{"formula": "the first intermediate in the aqueous cleavage of the Si-N bond of Si(NH2)2(OH)-NHSiH3 (a cluster model of silicon nitride) by F⁻", "case": "6 further explicit waters, etchant at 1 mol/L, associative path; at this point: adduct", "xc": "ωB97M-V/SMD//B3LYP-D4", "Wiberg index of the scissile Si–N bond to the leaving group": 0.70, "intrinsic atomic orbital partial charge on the central silicon atom [e]": 1.77, "IAO atomic charge on the departing N atom [e]": -1.16, "bond order (Wiberg) of the new Si–F linkage": 0.42}
{"formula": "a Ge dangling bond (backed by two Si and one Ge) near the interface of SiO2 on relaxed Si0.5Ge0.5(001)", "case": "0.6 Å into the Si0.5Ge0.5 from interface 2", "xc": "HISS", "remark": "one site in one model; shallow levels aren't counted", "lowest-energy charge state with the Fermi level at the Si0.5Ge0.5 valence band edge [e]": 0.00, "most stable defect charge when the Fermi energy is at the bottom of the Si0.5Ge0.5 conduction band [e]": -1}
{"formula": "amorphous Ga-Zn-O with Ga:Zn = 1:2", "case": "O atom (bonded to 1 Ga and 3 Zn; 2.96 Å from the defect) at an O vacancy holding one H (charge +1; as H on metal; the missing O was bonded to 1 Ga and 2 Zn; nearest metals Ga at 1.7 Å, Zn at 2.0 Å, Zn at 2.1 Å, Ga at 3.0 Å and Zn at 3.4 Å)", "xc": "DFT-r2SCAN", "remark": "not checked against measurements; a learned potential made the glass; without the cell's charged background, about 0.2 eV higher per unit of positive charge; with the core hole its sign may differ", "initial-state O 1s binding energy relative to the average for oxygen in the defect-free film [eV]": 0.88, "O 1s BE shift (initial state only, same atom, defective minus pristine) [eV]": 0.45}
{"formula": "reconstructed fluorinated h-La2O3(0001) with F, after adsorption of 5.0 HF per nm²", "case": "removal of one surface atom as H2O(g), 1.20 nm^2 surface supercell", "xc": "RPBE//r2SCAN+rVV10", "remark": "not checked against measurements; a rebuilt layer, which a real surface needn't reach; an upper bound", "energy required for removal at the least strongly held site found, any ligands being taken from the surface [eV]": 0.85}
{"formula": "amorphous Ga-Zn-O with Ga:Zn = 1:1", "case": "Zn atom (bonded to 4 O; 3.49 Å from the defect) at an O vacancy with one H 2.5 Å away (charge -1; as H on metal; the missing O was bonded to 1 Ga and 2 Zn; the metals nearest to the vacant site are Ga at 1.6 Å, Zn at 1.7 Å, Zn at 2.2 Å, Ga at 2.9 Å and Ga at 3.3 Å)", "xc": "DFT-r2SCAN", "remark": "not checked against measurements; a learned potential made the glass; metals trap two of the electrons; without the cell's charged background, about 0.2 eV higher per unit of positive charge; with the core hole its sign may differ", "initial-state Zn 1s binding energy relative to the average for zinc in the defect-free film [eV]": 0.27, "Zn 1s BE shift (initial state only, same atom, defective minus pristine) [eV]": -0.21}
{"formula": "wet-chemical oxidation of the Si-C bond in a SiOCH low-k dielectric (Si(OH)F2-CH3 cluster) by aqueous H2SO5", "case": "3 additional explicit water molecules, 1 M preassociated etchant, stepwise oxidation", "xc": "r2SCAN-D4/SMD//B3LYP-D4", "remark": "this method missed its lab check; B3LYP-D4 and ωB97M-V disagree, so the saddle may be misplaced", "overall free-energy barrier ΔG‡ (25 °C, largest climb from the reactants or any earlier minimum) [kJ/mol]": 80.2, "base-10 logarithm of the per-bond Eyring rate in s⁻¹ at 25 °C and a pre-associated etchant concentration of 1 mol L⁻¹": -1.3}
{"formula": "regular Si-Si bond with added H and OH near the interface of SiO2 on Si0.75Ge0.25(001) strained to Si", "case": "Si0.75Ge0.25 side of interface 1, d = 1.6 Å", "xc": "DFT-HSE06", "remark": "one site in one model; shallow levels aren't counted; a lower structure may be missing; its depth differs with its charge", "stable charge from the valence band maximum to the conduction band minimum of Si0.75Ge0.25 [e]": 0.00}
{"formula": "(CH3)2NNH2 on Ru(0001) with 1.9 preadsorbed MeCp ligands per nm²", "case": "cell cross-section 1.59 nm^2", "xc": "RPBE//rev-vdW-DF2", "remark": "the same calculation in rev-vdW-DF2 missed its lab check on clean surfaces; the clean surface's cell may differ in width", "change in adsorption energy relative to the clean surface (positive = weaker binding) [eV]": 0.68}
{"formula": "surface reaction CCCH2CH2CH(O)CO_ads → CCCH2CH2CH(C)O_ads + O_ads on single-crystal Ir(100)", "xc": "rev-vdW-DF2", "remark": "not checked against measurements", "reaction energy with each species adsorbed separately [eV]": 0.10}
{"formula": "reaction MoH2Cp2(g) + 2 SiH4(g) → MoSi2(s) + CpH(g) + 3/2 C2H4(g) + C2H2(g) + 3 H2(g)", "xc": "CCSD(T) with measured sublimation enthalpies and rev-vdW-DF2's formation energy of the solid", "reaction enthalpy at 298 K [eV]": -0.27}
{"formula": "adsorbate-free AlN(10-10)", "case": "ordered monolayer of the carboxylic acid C13H10O2 (R-COOH → RCOO* + H*, R = biphenyl-4-yl, H* on a surface anion), 2.59 molecules/nm², 2 per cell", "xc": "BEEF-vdW on rev-vdW-DF2 geometries", "remark": "not checked against measurements", "energy change per molecule on reaction of the gas with the uncoated surface (negative if energy is released) [eV]": -4.74}
{"formula": "initial complex formed between SiH2I2 and GeH2 in the gas phase en route to the insertion product GeH3SiHI2", "case": "S = 0", "xc": "r2SCAN-D4//ωB97X-D3(BJ)", "remark": "not checked against measurements", "relative enthalpy ΔH at 298 K (isolated reactants taken as zero) [kJ/mol]": -57.6}